[r2SCAN on HSE06 geometries] wurtzite GaN, Ca_Ga–Fe_Ga pair, charge -1, spin 5/2, about Cs symmetry, nucleus: Ga with 4 N at 1.89 to 1.97 Å, 3.29 Å from the atom with the most spin, mean of 2 alike (remark: the isotropic part lacks core polarization; in a test radical the isotropic part was over 25% off the all-electron value): Fermi contact term for ⁶⁹Ga = 8.38 MHz, dipolar hyperfine coupling T(⁶⁹Ga) (A∥ = A_iso + 2T) = 0.87 MHz
[r2SCAN on HSE06 geometries] β-Ga2O3 (C2/m, no. 12), F_O–Li_Ga pair, charge 0, spin 1/2, on the Ga site with 4 O at a mean 1.84 Å and the O site with 3 Ga at a mean 1.91 Å, about C1 symmetry, nucleus: Ga with 6 O at 1.92 to 2.08 Å, 2.02 Å from the atom with the most spin (remark: the isotropic part lacks core polarization; in a test radical the isotropic part was over 25% off the all-electron value): Fermi contact term for ⁶⁹Ga = -56.8 MHz, dipolar hyperfine coupling T(⁶⁹Ga) (A∥ = A_iso + 2T) = -0.57 MHz
[PBEsol on HSE06 geometries] zinc-blende GaAs, Ga_As–N_As pair, charge -1, spin 1/2, about C1 symmetry, nucleus: Ga with 1 N at 2.07 Å, 1 Ga at 2.43 Å and 2 As at 2.56 to 2.59 Å, 2.43 Å from the atom with the most spin (remark: the isotropic part lacks core polarization): Fermi contact term for ⁶⁹Ga = 68.1 MHz, dipolar hyperfine coupling T(⁶⁹Ga) (A∥ = A_iso + 2T) = 8.44 MHz
[DD-PBE0 on HSE06 geometries] cubic GaP, P_Ga defect, charge +1, spin 1/2, about C3v symmetry, nucleus: Ga with 4 P at 2.34 to 2.39 Å, 6.14 Å from the atom with the most spin, mean of 3 alike (remark: the isotropic part lacks core polarization): Fermi contact term for ⁶⁹Ga = 45.6 MHz, dipolar hyperfine coupling T(⁶⁹Ga) (A∥ = A_iso + 2T) = 2.45 MHz